Simulation summary

Crystal  Space group  System  Method  Total magnetic moment per atom [μB per atom]
Ir2CoPt(11-20)  R3m  5.4 Å film  GGA-PBEsol  0.52
Co5RuNi6Cu3  P31m  -  GGA-PBEsol  0.68
MnCoSn4  I422  -  WC  0.45
Mn6Ge2P(10-10)  P-62m  5.5 Å film  r²SCAN+rVV10  2.30
L12 Co3Pd(111)  -  6.2 Å film  r²SCAN  1.55
Ir2RhCo3  P3m1  -  GGA-PBEsol  0.87
potassium tetrachloridoferrate(III) (KFeCl4)  P2_1/c  -  r²SCAN+rVV10  0.83
CoAu5  -  (101)-cut slab, about 11 Å thick ({331} on the underlying cubic axes), with Ni for the outermost Au  HSE06  0.53
DyVO4  I41/amd  -  PBE0  0.83
YFe4Si2(100)  P4_2/mnm  3.5 Å film  MS-B86bl  1.05
RhCo2Al3  P4/mmm  (110) surface, 4.1 Å film  r²SCAN  0.45
Tm2Au2In(100)  P4/mbm  3.9 Å film  LDA  0.47